Relaxed structures from a DFT study of these cases:
- cleavage on the (111) plane of GaAs (F-43m)
- the (111) surface of GaAs (F-43m)

They can include metastable forms, forms that only their symmetry keeps from distorting, and reference structures, such as a clean host or a free molecule. Many lattices were held, and may come from another functional. Learned potentials proposed many of the starting structures, and made any amorphous part.

A slab (6 As and 6 Ga atoms), relaxed in r2SCAN with the first 4 atoms held:
12
Lattice="4.0093 0 0 2.0046 3.4722 0 0 0 29.7" pbc="T T F"
As 4.009 2.315 12.797
Ga 0 0 13.616
As 0 0 16.071
Ga 2.005 1.157 16.889
As 0 0 6.225
Ga 2.005 1.157 7.009
As 2.005 1.157 9.521
Ga 4.009 2.315 10.311
As 2.005 1.157 19.381
Ga 4.009 2.315 20.181
As 4.009 2.315 22.699
Ga 0 0 23.448

A slab (6 As and 6 Ga atoms, net moment 1.3 μB), relaxed in r2SCAN with the first 4 atoms held:
12
Lattice="4.0093 0 0 2.0046 3.4722 0 0 0 29.7" pbc="T T F"
As 4.009 2.315 12.797
Ga 0 0 13.616
As 0 0 16.071
Ga 2.005 1.157 16.889
As 1.978 3.412 6.264
Ga 1.978 1.095 7.018
As 1.996 1.148 9.523
Ga 4.001 2.307 10.318
As 2.001 1.16 19.369
Ga 4.005 2.317 20.173
As 3.988 2.308 22.672
Ga 5.991 3.465 23.429

A slab (24 As and 24 Ga atoms, net moment 5.1 μB), relaxed in r2SCAN with the first 16 atoms held:
48
Lattice="8.0186 0 0 4.0093 6.9443 0 0 0 29.7" pbc="T T F"
As 4.009 2.315 12.797
As 8.019 2.315 12.797
As 6.014 5.787 12.797
As 10.023 5.787 12.797
Ga 0 0 13.616
Ga 4.009 0 13.616
Ga 2.005 3.472 13.616
Ga 6.014 3.472 13.616
As 0 0 16.071
As 4.009 0 16.071
As 2.005 3.472 16.071
As 6.014 3.472 16.071
Ga 2.005 1.157 16.889
Ga 6.014 1.157 16.889
Ga 4.009 4.63 16.889
Ga 8.019 4.63 16.889
As 0 0 6.266
As 4.009 0 6.266
As 2.005 3.472 6.266
As 6.014 3.472 6.266
Ga 2.005 1.157 7.019
Ga 6.014 1.157 7.019
Ga 4.009 4.63 7.019
Ga 8.019 4.63 7.019
As 2.005 1.157 9.523
As 6.014 1.157 9.523
As 4.009 4.63 9.523
As 8.019 4.63 9.523
Ga 4.009 2.315 10.318
Ga 8.019 2.315 10.318
Ga 6.014 5.787 10.318
Ga 10.023 5.787 10.318
As 2.005 1.157 19.371
As 6.014 1.157 19.371
As 4.009 4.63 19.371
As 8.019 4.63 19.371
Ga 4.009 2.315 20.176
Ga 8.019 2.315 20.176
Ga 6.014 5.787 20.176
Ga 10.023 5.787 20.176
As 4.009 2.315 22.676
As 8.019 2.315 22.676
As 6.014 5.787 22.676
As 10.023 5.787 22.676
Ga 0 0 23.435
Ga 4.009 0 23.435
Ga 2.005 3.472 23.435
Ga 6.014 3.472 23.435

A slab (12 As and 12 Ga atoms, net moment 2.5 μB), relaxed in r2SCAN with the first 8 atoms held:
24
Lattice="4.0093 0 0 0 6.9443 0 0 0 29.7" pbc="T T F"
As 0 2.315 12.797
As 2.005 5.787 12.797
Ga 0 0 13.616
Ga 2.005 3.472 13.616
As 0 0 16.071
As 2.005 3.472 16.071
Ga 2.005 1.157 16.889
Ga 0 4.63 16.889
As 0 0.037 6.275
As 2.005 3.509 6.275
Ga 2.005 1.195 7.026
Ga 0 4.667 7.026
As 2.005 1.174 9.529
As 0 4.646 9.529
Ga 0 2.331 10.321
Ga 2.005 5.803 10.321
As 2.005 1.156 19.365
As 0 4.628 19.365
Ga 0 2.313 20.16
Ga 2.005 5.785 20.16
As 0 2.347 22.658
As 2.005 5.819 22.658
Ga 0 0.034 23.415
Ga 2.005 3.506 23.415

A slab (12 As and 12 Ga atoms), relaxed in r2SCAN with the first 4 atoms held:
24
Lattice="4.0093 0 0 0 6.9443 0 0 0 33" pbc="T T F"
As 0 0 16.071
As 2.005 3.472 16.071
Ga 2.005 1.157 16.889
Ga 0 4.63 16.889
As 2.005 0.51 7.029
Ga 0 6.165 7.614
As 2.005 1.03 9.463
As 0 4.655 9.525
Ga 0 2.258 10.21
Ga 2.005 5.711 10.489
As 0 2.321 12.704
As 2.005 5.792 12.882
Ga 0 0.031 13.644
Ga 2.005 3.45 13.619
As 2.005 1.141 19.321
As 0 4.666 19.337
Ga 0 2.333 20.07
Ga 2.005 5.786 20.251
As 0 2.334 22.469
As 2.005 5.774 22.734
Ga 0 0.03 23.501
Ga 2.005 3.387 23.468
Ga 0 1.585 25.427
As 2.005 2.913 25.911

A slab (12 As and 12 Ga atoms), relaxed in r2SCAN with the first 8 atoms held:
24
Lattice="4.0093 0 0 0 6.9443 0 0 0 29.7" pbc="T T F"
As 4.007 2.315 12.797
As 2.003 5.787 12.797
Ga 4.007 0 13.616
Ga 2.003 3.472 13.616
As 4.007 0 16.071
As 2.003 3.472 16.071
Ga 2.003 1.157 16.889
Ga 4.007 4.63 16.889
As 4.007 5.586 5.555
Ga 2.003 6.751 6.271
As 2.003 2.154 7.156
Ga 4.007 3.707 7.166
As 2.003 1.224 9.506
As 4.007 4.566 9.477
Ga 2.003 5.729 10.301
Ga 4.007 2.339 10.419
As 2.003 1.198 19.246
As 4.007 4.624 19.428
Ga 4.007 2.246 20.206
Ga 2.003 5.883 20.198
Ga 4.007 1.262 22.497
As 2.003 6.66 22.592
Ga 2.003 4.371 23.508
As 4.007 3.16 24.153

A slab (24 As and 24 Ga atoms), relaxed in r2SCAN with the first 12 atoms held:
48
Lattice="8.0186 0 0 4.0093 6.9443 0 0 0 32.1" pbc="T T F"
As 0 0 15.252
As 4.009 0 15.252
As 2.005 3.472 15.252
As 6.014 3.472 15.252
Ga 2.005 1.157 16.071
Ga 6.014 1.157 16.071
Ga 4.009 4.629 16.071
Ga 8.018 4.629 16.071
As 2.005 1.157 18.526
As 6.014 1.157 18.526
As 4.009 4.629 18.526
As 8.018 4.629 18.526
Ga 8.011 6.94 7.48
As 4.003 4.641 8.457
As 2.11 1.098 8.737
As 5.895 1.098 8.737
As 8.013 4.76 8.749
Ga 8.014 2.316 9.184
Ga 4.003 2.484 9.593
Ga 5.868 5.714 9.607
Ga 10.159 5.715 9.609
As 8.015 2.317 11.801
As 4.006 2.326 12.029
As 6.006 5.788 12.039
As 10.023 5.788 12.041
Ga 4.005 0.008 12.796
Ga 8.016 0.032 12.783
Ga 6.037 3.459 12.781
Ga 9.995 3.459 12.781
Ga 4.008 2.311 19.339
Ga 8.02 2.313 19.342
Ga 6.016 5.789 19.34
Ga 10.022 5.787 19.352
As 4.013 2.298 21.79
As 8.043 2.298 21.792
As 6.027 5.788 21.79
As 10.041 5.775 21.81
Ga 6.029 3.461 22.56
Ga 2.021 3.453 22.668
Ga 4.032 6.936 22.669
Ga 8.03 6.933 22.664
As 6.02 3.465 25.066
As 0.245 0.13 25.162
As 3.776 0.131 25.155
Ga 6.02 0.975 25.21
As 2.011 3.189 25.161
Ga 3.864 4.709 25.216
Ga 8.176 4.71 25.211
